r2SCAN and r2SCAN+rVV10 predicts that Ga₂MgSeTe₃ in P1 (remark: signs depend on the cell's orientation) has a Pockels tensor component r41 of 4.71 pm/V, a Pockels tensor component r52 of 4.69 pm/V, a Pockels tensor component r63 of 4.41 pm/V, a Pockels tensor component r23 of 1.45 pm/V, a Pockels tensor component r51 of -1.40 pm/V and a Pockels tensor component r13 of -1.27 pm/V.
r2SCAN + SOC predicts that electrons in Ba4Mg(CN2)4F2 in P21/c has a Seebeck coefficient at 300 K and a carrier concentration of 1e+18 cm⁻³ of -613 μV/K, a Seebeck coefficient at 300 K and a carrier concentration of 1e+19 cm⁻³ of -415 μV/K, a Seebeck coefficient at 300 K and a carrier concentration of 1e+20 cm⁻³ of -223 μV/K and a Seebeck coefficient at 300 K and a carrier concentration of 1e+21 cm⁻³ of -75 μV/K.
r2SCAN meta-GGA predicts that MoO₃ in Pna2₁ has an elastic constant C11 of 72.2 GPa, an elastic constant C12 of -1.1 GPa, an elastic constant C13 of 20.9 GPa, an elastic constant C22 of 51.3 GPa, an elastic constant C23 of -0.6 GPa and an elastic constant C33 of 164 GPa.
r2SCAN+U and HSE06 predicts that Cl₄Na₂Ti in Pbam has a high-frequency dielectric constant of 2.74, a phonon contribution to the static permittivity of 3.53, an index of refraction of 1.65, a birefringence magnitude of 0.059, a sub-bandgap reflectance of 0.061 and an electronic polarizability of 14.0 Å³ per formula unit.